Simulation summary

Crystal & Symmetry & Method & Result \\
\hline
rhombohedral C$_{16}$Mg$_{15}$N$_{32}$Y & R$\bar{3}$m, no. 166 & r2SCAN & lattice constant a 13.12 angstrom; c 14.24 angstrom \\
orthorhombic Ag$_2$Cu$_2$Pd & Amm2, no. 38 & EAM (force field) & Voigt–Reuss–Hill shear modulus 35.35 GPa; VRH Young's modulus 97.07 GPa; max. Γ phonon freq. (computed cell) 208.7 1/cm; E$_{mix}$ (ref. Ag$_2$Cu$_3$ and Ag$_2$Pd$_3$, both I4/mmm) -1.112 meV per atom; Poisson's ratio from the Hill-averaged bulk and shear moduli 0.373; v$_L$ (polycrystal) 4.154 km/s \\